Simulation summary

BaSrZrO4 (Cmme) by r2SCAN -> magnetic moment per atom 0.00 Bohr magnetons per atom
Ni$_{4}$ZnO$_{8}$ (R$\bar{3}$m) by r2SCAN+U -> bulk modulus B 126 GPa
Ni$_{3}$WP$_{4}$ (P$\bar{6}$m2) by r2SCAN+rVV10 -> formation energy per atom -0.29 eV per atom
YMgCo2 (Pmma) by r2SCAN -> volume per atom 18.3 Å³ per atom
Mn$_{5}$Mo$_{3}$Zr$_{2}$Hf$_{2}$ (R$\bar{3}$m) by PBEsol+DMFT at 600 K with a fixed double counting, paramagnetic -> charge gap of the paramagnetic DMFT solution 0.0 eV, instantaneous local moment from dynamical mean-field theory 2.87 Bohr magnetons, local magnetic moment at long times in dynamical mean-field theory 2.10 Bohr magnetons
InSiPS$_{2}$ (P6$_{3}$mc) by PET-MAD, harmonic, on a structure that the potential relaxed and DFT didn't -> frequency of the softest zone-centre optic mode with a machine-learning interatomic potential (negative when imaginary) 32 cm-1, MLIP highest zone-center phonon frequency without the non-analytical correction 557 cm-1, lowest vibrational wavenumber among modes that double the unit cell (machine-learned force field, negative when imaginary) 33 cm-1, imaginary soft-mode frequency from an ML potential (most negative value, 0 if none) 0 cm-1, maximum phonon frequency (machine-learning potential) 568 cm-1, average vibrational frequency calculated with a machine-learned force field 255 cm-1
CuIn5S8 (F-43m), (210) surface by r2SCAN+rVV10 -> surface energy γ 0.63 J/m^2
boric oxide (B$_{2}$O$_{3}$) (Imm2), (0 1 0) surface plane by r2SCAN -> surface energy γ 0.47 J/m^2; vs measured: B2O3 (phase not stated): mean surface energy 0.096 J/m² (solid)
Pt$_{4}$CoLa (P6/mmm) by PBEsol -> modulus of rigidity 84 GPa, modulus of elasticity in tension 221 GPa
Al$_{20}$Cu$_{3}$Sb$_{21}$ (P3) by mBJ -> computed E$_{g}$ (mBJ) 1.34 eV
CrGe$_{3}$ (Cmmm) by r2SCAN -> formation energy per atom 0.08 eV per atom
RbMn2AsTe (I4mm) by r2SCAN+rVV10 -> calculated density 4.88 g/cm3, energy relative to the most stable decomposition products -13 meV per atom, cohesive energy (E$_{coh}$) 3.43 eV per atom
TiAl$_{2}$InO$_{6}$ (Pbcn) by r2SCAN+U -> formation energy per atom -2.93 eV per atom
MnNb$_{3}$P$_{4}$ (Pnnm) by r2SCAN+rVV10 -> largest local moment 3.54 Bohr magnetons, saturation magnetic polarisation J$_{s}$ 0.00 T, absolute DOS spin polarization at E$_{F}$ 0.00 %, energy advantage of parallel spin alignment over the best alternative arrangement -16 meV per magnetic atom
AuVSe3 (Cmcm) by r2SCAN+rVV10 -> magnetic moment per atom 0.00 Bohr magnetons per atom
Cs$_{2}$SiH$_{6}$ (Fm$\bar{3}$m) by HSE06 -> computed min. direct gap 3.79 eV
FeTa3N6 (Ia-3) by r2SCAN+rVV10 -> magnetic moment per atom 0.00 Bohr magnetons per atom
RuZrSc$_{2}$ (Fm$\bar{3}$m) by r2SCAN -> largest local moment 0.77 Bohr magnetons, saturation magnetic polarisation J$_{s}$ 0.27 T, absolute DOS spin polarization at E$_{F}$ 54 %, energy advantage of parallel spin alignment over the best alternative arrangement 67 meV per magnetic atom
TaCO$_{4}$ (P1) by r2SCAN+rVV10 -> calculated density 4.98 g/cm3, energy relative to the most stable decomposition products 86 meV per atom, cohesive energy (E$_{coh}$) 6.83 eV per atom, electronic DOS g(E$_{F}$) 0.01 per eV per atom
calcium diazenide (CaN$_{2}$) (Cmcm) by r2SCAN -> formation energy per atom -0.62 eV per atom
Zr$_{3}$Al$_{2}$P$_{8}$O$_{24}$F$_{10}$ (P$\bar{1}$) by r2SCAN+rVV10 -> modulus of rigidity 22 GPa, modulus of elasticity in tension 50 GPa
Mn4Zn3Ga2 (I4/mmm) by r2SCAN -> magnetic moment per atom 0.00 Bohr magnetons per atom
SnSrN$_{2}$ (R$\bar{3}$m) by HSE06 -> computed E$_{g}$ 2.16 eV
MoW$_{2}$N$_{5}$ (P3) by r2SCAN -> volume per atom 13.2 Å³ per atom